Crystal, Space group, Case, Functional, Remark, Result
C2SiTi3, #194, Li(i) migration, r2SCAN meta-GGA, not checked against measurements, "E_m in the (001) plane 0.30 eV; upper bound on the migration barrier for three-dimensional diffusion 4.27 eV; transition-state solution energy of Li, highest saddle, vs. elemental bulk Li 1.57 eV"
diffusion of the pair of substitutional Ta and a vacancy on Si sites along the coincidence interface of tetragonal MoSi2(110) with Ti-terminated TiN(111), -, "4:9 heterointerface supercell, azimuthal angle 0.1°, misfit strain of 0.9% and 0.6% accommodated in TiN", r2SCAN meta-GGA, this method missed its lab check; an idealized interface, "diffusion barrier along [-111] 2.10 eV; in-plane diffusion barrier normal to [-111] 2.10 eV; minimum migration barrier over directions, relative to the bulk value 0.87 eV"
RuSi, #221, "vacancy-mediated sodium diffusion, substituting for Ru, as a complex with a vacant Ru site", PBEsol on r2SCAN geometries, not checked against measurements; an upper bound; sensitive to the numerical settings; activation energies built on it missed their lab check, "migration barrier in all three dimensions 3.69 eV; maximum saddle-point energy of the dopant-moving jumps, with the lowest dopant–vacancy pair as zero 1.34 eV"
NNb, #187, Na(i) migration, PBEsol on r2SCAN geometries, not checked against measurements, "diffusion barrier along [001] 2.22 eV; migration barrier in all three dimensions 2.91 eV; transition-state solution energy of Na, highest saddle, vs. elemental bulk Na 12.28 eV"
N2TaTi, #141, "Ag(i) migration, ordered phase of the alloy", PBEsol on r2SCAN geometries, not checked against measurements, "diffusion barrier along [100] 0.78 eV; migration barrier in all three dimensions 1.01 eV; transition-state solution energy of Ag, highest saddle, vs. elemental bulk Ag 12.22 eV; energy of the true interstitial relative to the lowest-energy configuration, in which it occupies a host site 0.07 eV; migration barrier for purely interstitial diffusion, without occupying a host lattice site 0.71 eV"
TaC, Fm-3m, "Ga migration by the vacancy mechanism, on C's site, paired with a vacancy of C", optB86b-vdW on r2SCAN geometries, not checked against measurements; activation energies built on it missed their lab check, "migration barrier in all three dimensions 3.42 eV; maximum saddle-point energy of the dopant-moving jumps, with the lowest dopant–vacancy pair as zero 3.42 eV"
diffusion of the pair of substitutional Cu and a vacancy on Al sites along the Σ3 (112)[1-10] symmetric tilt grain boundary in CsCl-type RhAl, -, -, r2SCAN meta-GGA, not checked against measurements, "diffusion barrier along [1-10] 2.35 eV; diffusion barrier along [11-1] 2.99 eV; minimum migration barrier over directions, relative to the bulk value -0.13 eV; migration barrier in the easiest direction minus the bulk's, plus the segregation energy 0.12 eV"
ZrN, Fm-3m, In migration by the interstitial mechanism, PBEsol on r2SCAN geometries, not checked against measurements, "migration barrier in all three dimensions 2.74 eV; transition-state solution energy of In, highest saddle, vs. elemental bulk In 14.97 eV; energy of the true interstitial relative to the lowest-energy configuration, in which it occupies a host site 2.04 eV; migration barrier for purely interstitial diffusion, without occupying a host lattice site 0.70 eV"
Ni3Si, #221, Rh(i) migration, r2SCAN meta-GGA, not checked against measurements, "E_m in the (010) plane 1.35 eV; migration barrier in all three dimensions 1.48 eV; transition-state solution energy of Rh, highest saddle, vs. elemental bulk Rh 5.10 eV"
CHf, #225, Al(i) migration, optB86b-vdW on r2SCAN geometries, not checked against measurements, "migration barrier in all three dimensions 2.11 eV; transition-state solution energy of Al, highest saddle, vs. elemental bulk Al 8.43 eV"
RhSi, #62, "Sn(i) migration, b is the shortest and c the longest lattice vector", optB86b-vdW on r2SCAN geometries, not checked against measurements, "diffusion barrier along [010] 2.36 eV; E_m in the (100) plane 2.47 eV; migration barrier in all three dimensions 2.55 eV; transition-state solution energy of Sn, highest saddle, vs. elemental bulk Sn 5.66 eV"
PtAl2, Fm-3m, "Mn migration by the vacancy mechanism, on Al's site, paired with a vacancy of Al", optB86b-vdW on r2SCAN geometries, not checked against measurements; activation energies built on it missed their lab check, "migration barrier in all three dimensions 0.88 eV; maximum saddle-point energy of the dopant-moving jumps, with the lowest dopant–vacancy pair as zero 0.72 eV"
diffusion of the pair of substitutional Si and a vacancy on Cu sites along the (211) twin boundary in θ-CuAl2, -, -, r2SCAN meta-GGA, not checked against measurements; a path might leave an antisite behind; a lower path may exist, "diffusion barrier along [01-1] 1.66 eV; in-plane diffusion barrier normal to [01-1] 1.66 eV; minimum migration barrier over directions, relative to the bulk value 0.60 eV; migration barrier in the easiest direction minus the bulk's, plus the segregation energy 0.07 eV"
α-quartz GeO2, P3121, "Be migration by the interstitial mechanism, path: the lowest for long-range travel along one line, charge +2", r2SCAN meta-GGA, not checked against measurements, "E_m 0.49 eV; migration volume ΔV_m = ∂E_m/∂P 1.6 Å3; biaxial strain sensitivity of the activation energy for migration, (001) plane, tension positive -9 meV/%; lower limit over orientations of the slope of hopping barrier versus tensile strain, uniaxial loading along [100] -10 meV/%; max. dE_m/dε over orientations (uniaxial stress ∥ [100], tensile ε > 0) 6 meV/%"
Mo, #229, "vacancy-mediated calcium diffusion, substituting for Mo, as a complex with a vacant Mo site", PBEsol on r2SCAN geometries, not checked against measurements, "migration barrier in all three dimensions 1.53 eV; maximum saddle-point energy of the dopant-moving jumps, with the lowest dopant–vacancy pair as zero 0.27 eV; solute–vacancy binding enthalpy at 0 K (positive when the pair is bound) 0.52 eV"
CNb, #225, "vacancy-mediated silicon diffusion, substituting for C, as a complex with a vacant C site", optB86b-vdW on r2SCAN geometries, not checked against measurements; activation energies built on it missed their lab check, "migration barrier in all three dimensions 2.48 eV; maximum saddle-point energy of the dopant-moving jumps, with the lowest dopant–vacancy pair as zero 2.48 eV"